First-principles data

InTaOBr4 (space group C2), sheet, 2 layers by HSE -> valence band maximum below the vacuum level 6.55 eV
SiSe (silicon monoselenide) (space group #36), sheet, 3-layer by vdW-DF-cx -> valence band maximum below the vacuum level 5.02 eV
Re2SSeTe2 (space group P-1), sheet, 2 layers by r2SCAN+D3(BJ) -> valence band maximum below the vacuum level 5.10 eV
TaLaN₂O (space group #57), (010) face, thickness t = 11.2 Å by GGA-PBEsol -> valence band maximum below the vacuum level 5.25 eV
ordered MgS₀.₅Se₀.₅ (space group #122), (110) face, thickness t = 10.2 Å by r²SCAN -> valence band maximum below the vacuum level 6.39 eV
InSe₂ (space group #12), sheet, 2-layer by HLE16 -> valence band maximum below the vacuum level 7.18 eV
NaCNS (space group #62), (110) face, thickness t = 9.6 Å by HSE12s -> valence band maximum below the vacuum level 6.07 eV
Cd₃S₂Te (space group #43), (010) face, thickness t = 19.2 Å by DFT-LDA -> valence band maximum below the vacuum level 5.71 eV
Al₃Ga₂P₄As (space group #44), (010) face, thickness t = 7.8 Å by HSE -> valence band maximum below the vacuum level 5.99 eV
Sn₃S₄Se₂, sheet by r²SCAN (remark: doubtful) -> valence band maximum below the vacuum level 6.66 eV
RbTlAu2I4 (space group I222), (010) surface, 4.3 Å film by r²SCAN -> valence band maximum below the vacuum level 5.89 eV
Ga₂InP₂Sb (space group #8), (010) face, thickness t = 4.1 Å by vdW-DF -> valence band maximum below the vacuum level 5.17 eV